Crystal, Space group, Case, Functional, Result
InP, -, "(110) film, about 8 Å thick, with As for the outermost P", DFT (PBEsol), average nearest-neighbour interatomic distance 2.539 Å; thickness excluding van der Waals radii 7.019 Å; nearest-neighbour separation between a substitutional atom and the host film 2.590 Å
CuPt-ordered Ga2PAs, R3m, "(11-20) surface, 3.9 Å film", DFT (PBEsol), average nearest-neighbour interatomic distance 2.322 Å; film thickness measured between the outermost atomic centers 2.587 Å; shortest interatomic contact 2.285 Å
In4AlAs2Sb3, Cm, "(010) surface, 6.7 Å film", DFT (PBEsol), average nearest-neighbour interatomic distance 2.630 Å; film thickness measured between the outermost atomic centers 5.188 Å; shortest interatomic contact 2.432 Å
ordered Cs0.5Na1.5O (100), C2/m, film thickness 13.4 Å, DFT (PBEsol), average nearest-neighbour interatomic distance 2.365 Å; film thickness measured between the outermost atomic centers 11.35 Å; shortest interatomic contact 2.254 Å
indium aluminum phosphide (InAl2P3), I-4m2, "(100) face, film thickness 7.9 Å", DFT (PBEsol), average nearest-neighbour interatomic distance 2.377 Å; film thickness measured between the outermost atomic centers 6.462 Å; shortest interatomic contact 2.333 Å
E-phase TiNiSi (001), -, film thickness 7.0 Å, DFT (PBE), average nearest-neighbour interatomic distance 2.395 Å; film thickness measured between the outermost atomic centers 5.702 Å; shortest interatomic contact 2.277 Å
chalcopyrite CuInSe2, I-42d, "(110) surface, 6.1 Å film", r2SCAN meta-GGA, average nearest-neighbour interatomic distance 2.413 Å; film thickness measured between the outermost atomic centers 4.541 Å; shortest interatomic contact 2.335 Å
InGa2P3, I-4m2, "(100) surface, 5.9 Å film", DFT (PBEsol), average nearest-neighbour interatomic distance 2.388 Å; film thickness measured between the outermost atomic centers 4.495 Å; shortest interatomic contact 2.344 Å